Simulation summary

Within DFT-PBEsol, Al₂As₈BiIn₈Sb [#6] is found to have an energy of mixing from In4AlAs4Sb and In4AlAs4Bi in the R3m structure of 0.279 meV/atom.

Within evGW0@r²SCAN, MgP4 [P21/c] is found to have a median energy of the optical transitions of 5.535 eV.